Calculated properties

Crystal  Symmetry  Case  Functional  Remark  Result
orthorhombic SrCaMgPAs  Cmc2<sub>1</sub>  (100) biaxial strain, ε = +2.4%  DFT-PBEsol  -  hole effective mass (harmonic mean over directions) 0.415 m_0; E<sub>strained</sub> − E<sub>unstrained</sub> 7.123 meV/atom; average in-plane stress (tensile positive) 1.894 GPa
rhombohedral SrPbCl<sub>6</sub>  R-3  -  GLLB-SC  doubtful  hole effective mass (harmonic mean over directions) 3.179 m_0
Ca2Nb2O7  C2/m  -1% biaxial strain in the (001) plane  DFT-PBEsol  doubtful  hole effective mass (harmonic mean over directions) 1.753 m_0
Pb2SnSiP4  I-4  -  DFT-PBEsol  doubtful: the gap is so narrow that the bands may be inverted  hole effective mass (harmonic mean over directions) 0.531 m_0
hexagonal BaSc<sub>2</sub>Al<sub>2</sub>O<sub>7</sub>  P6<sub>3</sub>/m  P = 4.5 GPa  DFT-PBEsol  doubtful  hole effective mass (harmonic mean over directions) 2.326 m_0
orthorhombic Ca<sub>2</sub>CdPSb  Cmc2<sub>1</sub>  -  DFT-PBEsol  -  hole effective mass (harmonic mean over directions) 0.441 m_0
monoclinic Ag<sub>2</sub>VPO<sub>6</sub>  C2/m  (100) biaxial strain, ε = +2%  DFT (r2SCAN)  doubtful  hole effective mass (harmonic mean over directions) 4.008 m_0
monoclinic C<sub>4</sub>H<sub>7</sub>BrClNS<sub>2</sub>  Cc  -  hybrid DFT (HSE06)  doubtful  hole effective mass (harmonic mean over directions) 7.427 m_0